According to HSE06, CaPbScTaO6 in R3 has a calculated band gap of 4.65 eV.

At the r2SCAN+U level, KMnP3O9 in P-6c2 shows a largest atomic moment of 4.31 μB, a magnetisation of 0.00 T and a lead of parallel spins over the best other order of -2 meV per magnetic atom.

At the r2SCAN level, LaIr2Si in I4_1/amd shows a volume of 19.0 Å³/atom.

At the r2SCAN+U, at the ground state's structure level, cubic pyrochlore yttrium digermanate shows an estimated depth of Ce³⁺'s 5d level below the conduction band of -0.38 eV.

According to r2SCAN+rVV10, AgCu3In4Te8(102) in P1 has a semilocal electron affinity of 4.41 eV and a semilocal ionisation energy of 4.87 eV.

At the r2SCAN level, cadmium orthoborate in Pnnm shows an energy of formation of -1.92 eV/atom.

At the r2SCAN level, NaSc3B4Sb2 in P-3m1 shows a calculated band gap of 0.00 eV.

At the r2SCANh level, Ag8PbMg16HgGa6S32 in P-42m shows a net moment of 0.00 μB/atom.

According to HSE06, strontium scandate in Cmcm has a calculated band gap of 4.47 eV.

According to r2SCAN, K17Na12 in I-43m has a density of 0.92 g/cm³, an energy above competing phases of 15 meV/atom, a cohesive energy of 0.93 eV/atom and a states at Fermi level of 0.61 per eV per atom.

According to r2SCAN, GdAgMg14Se16 in Fmm2 has a calculated band gap of 0.55 eV.

According to a learned potential, on slabs that it relaxed and DFT didn't, KGaSi2Te6 in I4/mcm has a mean surface energy of the equilibrium shape, from slabs that a learned potential relaxed and DFT didn't of 0.24 J/m², a share of the equilibrium shape on its main form of face, from slabs that a learned potential relaxed and DFT didn't of 44 %, a flatness of the equilibrium shape, from slabs that a learned potential relaxed and DFT didn't of 1, an elongation of the equilibrium shape, from slabs that a learned potential relaxed and DFT didn't of 3.02 and a sphericity of the equilibrium shape, from slabs that a learned potential relaxed and DFT didn't of 0.82.

According to r2SCAN, Li2MgNi in P4mm has a calculated band gap of 0.00 eV.

According to G0W0 with spin-orbit coupling, Sr3Zn2As2S2 in C2/c has a calculated band gap of 2.82 eV.

At the r2SCAN level, V12Al3C8 in P6_3/mcm shows an elongation of the equilibrium shape of 1.1, a flatness of the equilibrium shape of 1, a share of the equilibrium shape on its main form of face of 42 %, a mean surface energy of the equilibrium shape of 2.58 J/m², a formation energy of a 5 nm particle of -0.412 eV per atom and a sphericity of the equilibrium shape of 0.93.

At the r2SCAN+D4 level, GaGe11F24 in P1 shows a bulk modulus of 15 GPa.